DFT results

Ia-3 In2O3(100) on P41212 SiO2(001), fit 2; r²SCAN+rVV10 with HSE06 band edges; valence offset (film less substrate): 0.0431 eV; conduction offset (film less substrate): -4.91 eV